{"compound": "ZrCoGe(112) slab", "space_group": "Pnma", "method": "DFT-r2SCAN", "E_vac − E_F [eV]": 4.13}